Formula & Space group & Case & Functional & Remark & Result \\
\hline
tetragonal AuAg2SiS4 & I-42m, tetragonal & (110) surface, S termination above 2 Ag and, on the other side, AuSiS2 termination above S & r2SCAN meta-GGA & - & mean E_surf 0.35 J/m²; mean tensile surface stress τ (in-plane average) 0.9 N/m \\
cubic MgTaCoIr intermetallic & F-43m, cubic & (100) surface, a half-occupied layer of MgTa termination above CoIr & r2SCAN meta-GGA & - & E_vac − E_F 3.5 eV \\
monoclinic mercury cadmium sulfide Hg2CdS3 & Cc, monoclinic & - & r2SCAN+rVV10 & - & calculated minimum direct band gap 0.33 eV; calculated band gap with SOC 0.28 eV \\
metavariscite (AlPO4·2H2O) & - & (001) surface, a half-occupied layer of H termination above O, from the bulk band edges & HSE06 hybrid DFT & - & IP 9.0 eV \\
rutile TiO2 & - & Nb atom occupying a Ti lattice site & HSE06 hybrid DFT & further charges may be stable & photoluminescence linewidth at 300 K for recombination of a valence-band hole with the defect in charge state 0 0.68 eV \\
WOF4 & I4 & O vacancy & r2SCAN+rVV10 with HSE06 band edges & further charges may be stable & double donor level (2+/+) above E_v 3.17 eV; double donor level (2+/+) below E_c 3.11 eV \\
orthorhombic SrMgSn intermetallic & Pnma, orthorhombic & (100) surface, Sr termination above Mg & r2SCAN meta-GGA & - & E_surf 0.7 J/m² \\
pseudowollastonite (CaSiO3) & C2/c, monoclinic & O vacancy, 8f site at (0.15, 0.15, 0.19) & r2SCAN with HSE06 band edges & further charges may be stable & donor level (+/0) above E_v 3.04 eV; donor ionization energy (+/0) 3.50 eV \\